oxygen vacancy (V_O) close to the interface between amorphous HfO2 and amorphous InGa3Zn2O8, 5.5 Å from interface 2 in a-HfO2, coordinated by 4 Hf, EF at the a-InGa3Zn2O8 VBM, chemical potential referenced to O2 molecules; HISS (remark: one site in one model; a nearby site is lower; a lower state of another sort isn't counted; a lower structure may be missing; not checked against measurements); formation energy (charge +2) -1.42 eV
Ru [P63/mmc], V on Ru's site at the I1 stacking fault on (0001); r2SCAN meta-GGA (remark: this method missed its lab check; the reference site may not be converged); change in the fault energy per 1% of sites (estimated for a dilute random solution) -3.7 mJ/m²
amorphous In-Zn oxide (In:Zn = 1:1), O atom (bonded to 2 In and 2 Zn; 3.56 Å from the defect) at an O vacancy (charge +2; the missing O was bonded to 1 In and 3 Zn; nearest metals Zn at 1.9 Å, In at 2.1 Å, Zn at 2.2 Å, Zn at 3.1 Å and Zn at 3.2 Å); HSE06 on r2SCAN geometries (remark: such values missed their lab check; a learned potential made the glass); quadrupole coupling C_Q of ¹⁷O 1.24 MHz
Si0.5Ge0.5(100)-(2×1), with one H on each dimer atom, etch step (*Ge)(*GeH)(*Si)SiH + F2(g) → (*Ge)(*Si)SiHF + *GeHF (F2 breaking the Si-Ge dimer bond), at a site where one Si atom starts bonded to H at 1.49, Si at 2.36, Ge at 2.40, Ge at 2.45 Å, 1.22 nm² cell; r2SCAN+rVV10 (remark: not checked against measurements; one random arrangement of the alloy); reaction energy (from the separated reactants to the product) -7.13 eV; reaction energy (from the separated reactants to the product, at the best site found) -7.21 eV
O* + HBr* → Br* + OH* on Mo(111); harmonic transition-state theory on optB88-vdW//rev-vdW-DF2 (remark: the same calculation in rev-vdW-DF2 missed its lab check on barriers); log10 of the forward rate constant in s⁻¹ (200 °C, per site at unit coverages) 12.2; log10 of the forward rate constant in s⁻¹ (300 °C, per site at unit coverages) 12.3; log10 of the forward rate constant in s⁻¹ (400 °C, per site at unit coverages) 12.3; log10 of the backward rate constant in s⁻¹ (300 °C, per site at unit coverages) -3.3
P42/nmc-phase HfO2 with 3.12% Sn cation substitution and uncompensated vacancies on 1.56% of the O sites, fully relaxed, single Hf31SnO63 SQS; r2SCAN+rVV10 (remark: not checked against measurements); shortest edge of the pseudocubic cell 5.052 Å; middle edge of the pseudocubic cell 5.052 Å; longest edge of the pseudocubic cell 5.185 Å
gaseous TiCl3(NMe2)⁻, doublet, anion of: trichloro(dimethylamido)titanium; ωB97X-D3(BJ); Hirshfeld charge on the Ti atom 0.30 e; Hirshfeld charge on each Cl atom -0.35 e; Hirshfeld charge on the dimethylamido ligand -0.25 e; Hirshfeld spin population on the Ti atom 0.91; Hirshfeld spin population on each Cl atom 0.03; Hirshfeld spin population on the dimethylamido ligand 0.02
the gas-phase ion-pair formation e⁻ + MoH2F2 → MoH2F⁺ (rearranged) + F⁻ + e⁻; B2GP-PLYP-D3(BJ)//ωB97X-D3(BJ) (remark: not checked against measurements; a ground state's spin is unsure); thermochemical threshold energy at 0 K 10.11 eV
B-O5Ta2 [C2/c, No. 15], Al_Ta; r2SCAN meta-GGA; unpaired electrons (charge 0) 0.0; unpaired electrons (charge -1) 1; unpaired electrons (charge -2) 0.0; local moment on the Al atom (charge -1, in its PAW sphere) -0.01 μB
the reaction CH3I* → CH3* + I* on Si-terminated hexagonal MoSi2(10-11); harmonic transition-state theory on optB88-vdW//rev-vdW-DF2 (remark: the same calculation in rev-vdW-DF2 missed its lab check on barriers); log10 of the forward rate constant in s⁻¹ (200 °C) 5.5; log10 of the forward rate constant in s⁻¹ (300 °C) 6.6; log10 of the forward rate constant in s⁻¹ (400 °C) 7.4; log10 of the reaction probability per collision from the gas (300 °C) -3.8
N on O's site in amorphous In2O3, charge 0, with N bonded to In at 2.09 Å, In at 2.15 Å, In at 2.16 Å; r2SCAN meta-GGA (remark: a learned potential made the glass); Bader charge of that N -1.08 e
SiH(NMe2)3 adsorbed on fluorinated α-Al2O3(0001), with 15.3 bridging F per nm², intact molecule, surface coverage 0.73 nm^-2; r2SCAN+rVV10; shortest nonbonded distance from adsorbate H to surface F 2.54 Å
the aqueous cleavage of the Si-N bond of Si(NHSiH3)2F-NHSiH3 (a cluster model of silicon nitride) by HF with H3O⁺, 3 further explicit waters, etchant at 1 mol/L, its parts already together, an alternative to the lowest path found, associative path; PBE0-D3(BJ)/SMD//B3LYP-D4 (remark: this method missed its lab check; ωB97M-V's Si-N barriers are far below those from measured etch rates); Gibbs energy barrier at 25 °C (largest rise from the reactants or any minimum reached first) 43.1 kJ/mol
V_O in amorphous In-Zn-O (In:Zn = 1:3 at. ratio), sample #3 (153 atoms), Fermi level at the CBM, relative to ½O2; HSE06 hybrid DFT (remark: a learned potential made the glass; not checked against measurements); formation energy at the most stable site (charge +2) 1.64 eV; formation energy at the most stable site (charge 0) 2.57 eV
SiO2-covered Si3N4, Si atom (bonded to 1 O at 1.61 Å, 2 N at 1.67 to 1.80 Å and 1 Cl at 2.02 Å; bonded to the added Cl; 0.8 Å into the amorphous Si3N4 from the interface) at a Si dangling bond (backed by two N and one O) with added Cl (charge 0; 0.1 Å into the amorphous SiO2 from the interface) in a stack; PBEsol ΔSCF on HSE06 geometries (remark: atoms' shifts narrowly missed their lab check; one small model of the interface; the frozen core made Si's shifts 12% too large in test molecules); core-level Si 2p binding-energy shift (relative to the same atom without the defect) 0.62 eV; initial-state part of the Si 2p shift (relative to the same atom without the defect) 0.73 eV; final-state (screening) part of the Si 2p shift (relative to the same atom without the defect) -0.11 eV
aqueous cleavage of the Sb-O bond of Sb(OH)2-OSb(OH)2 (a cluster model of the native oxide of a III-V compound of Sb) by water, associative pathway in pure water, 3 extra explicit H2O; LC-ωPBE-D3(BJ)/SMD//B3LYP-D4 (remark: this method missed its lab check); Gibbs energy of the reactant complex relative to the separated reactants (25 °C) 15.4 kJ/mol; Gibbs energy of the first transition state relative to the separated reactants (Sb-O forms, 25 °C) 19.1 kJ/mol; Gibbs energy of the first intermediate relative to the separated reactants (adduct, 25 °C) 14.5 kJ/mol; Gibbs energy of the second intermediate relative to the separated reactants (adduct, 25 °C) 68.5 kJ/mol; Gibbs energy of the third transition state relative to the separated reactants (2 H transfers, 25 °C) 72.8 kJ/mol; Gibbs energy of the third intermediate relative to the separated reactants (adduct, 25 °C) 26.3 kJ/mol
Lu-doped polar orthorhombic Hf0.5Zr0.5O2 (Pca2₁) with Lu on 6.25% of cation sites and charge-compensating vacancies on 1.56% of O sites, (001) film, +2% biaxial strain, Hf15Zr15Lu2O63 SQS cell, single domain, axis 1 = long axis, axis 3 ∥ P (fluorite reference); GGA-PBEsol (remark: not checked against measurements); piezoelectric constant e33 -1.85 C/m²; piezoelectric constant e31 -2.48 C/m²; piezoelectric constant e32 -1.73 C/m²; piezoelectric constant e15 -0.49 C/m²; piezoelectric constant e24 0.51 C/m²
GaInO4Zn [R3m, No. 160], Sc_Zn, ordered structure, charge state +1, phonon-carrier scattering neglected, defect concentration 1×10²⁰ cm⁻³, directionally averaged; r2SCAN + T-matrix and Boltzmann transport (remark: this method missed its lab check on dopants that give free carriers; the real, disordered material conducts heat much less well); lattice thermal conductivity at 300 K (with only the defect's mass change) 24.3 W/(m K)
polar orthorhombic (Pca21) HfO2 with Mn on 9.38% of the cation sites and compensating vacancies on 4.69% of the O sites, stress-free, one quasi-random Hf29Mn3O61 cell, uniform polarization reversal with the polar and spacer layers swapping roles; HSE06 on r2SCAN+rVV10 geometries (remark: the polar phase is strongly distorted); calculated band gap (at the transition state) 3.73 eV
bare TiN(100), reaction [C6H6N]* + Mo(C6H6)2 → [C6H6N]Mo(C6H6)* + C6H6 at a full inhibitor layer of aniline (bound by aniline → C6H6N* + ½ H2; 4.5 per nm²), less one molecule per cell,, 1.78 nm² cell, gas at 10 Pa; transition-state theory on rev-vdW-DF2//r2SCAN+rVV10 (remark: not checked against measurements; an unconfirmed saddle; other bonds change too; with estimated vibrations); log10 of the rate constant of the reaction from the adsorbed state in s⁻¹ (250 °C) -5.3
surface reaction IrI3* → IrI2* + I* on the Si-terminated IrSi(011) surface (axes b < a < c); RPBE//rev-vdW-DF2; activation barrier from the adsorbed reactant 0.25 eV
third transition state in the aqueous cleavage of the Si-N bond of Si(NH2)2(OH)-NH2 (a cluster model of silicon nitride) by acid hydrolysis with H3O⁺, 3 further explicit waters, etchant at 1 mol/L, associative path; at this point: Si-N breaks; ωB97M-V/SMD//B3LYP-D4; Si-N Wiberg bond order (bond to the leaving group) 0.08; intrinsic atomic orbital charge on the central Si 1.87 e; intrinsic atomic orbital charge on the leaving N -0.86 e
amorphous InGaZnO_x (In/Ga/Zn molar ratio 2/1/1), In atom (neighbours O at 2.06, 2.11, 2.12 and 2.24 Å; H at 1.81 Å; nearest metal Ga at 3.04 Å; 1.81 Å from the defect) at an O vacancy holding two H (charge +2; as one H on metal and a hydroxyl; the missing O was bonded to 3 In; nearest metals In at 1.9 Å, In at 2.1 Å, In at 2.3 Å, In at 3.1 Å and Ga at 3.3 Å); HSE06 ΔSCF on r2SCAN geometries (remark: not checked against measurements; a learned potential made the glass; without the cell's charged background, about 0.2 eV higher per unit of positive charge); core-level In 3d binding-energy shift (relative to its element's mean in the defect-free film) 0.35 eV
gas-phase reaction HF + cyclo[CH2SiH2CH2SiH2] → CH3SiH2CH2SiH2F, second reactant: a molecular model of a carbosilane ring of two Si; surface modeled: a low-k organosilicate; transition-state theory with Eckart tunneling on ωB97M-V//ωB97X-D3(BJ) (remark: not checked against measurements); log10 of the rate constant in cm³ molecule⁻¹ s⁻¹ (100 °C, high-pressure limit) -26.3; log10 of the rate constant in cm³ molecule⁻¹ s⁻¹ (200 °C, high-pressure limit) -23.5; log10 of the rate constant in cm³ molecule⁻¹ s⁻¹ (300 °C, high-pressure limit) -21.5; log10 of the rate constant in cm³ molecule⁻¹ s⁻¹ (400 °C, high-pressure limit) -20.2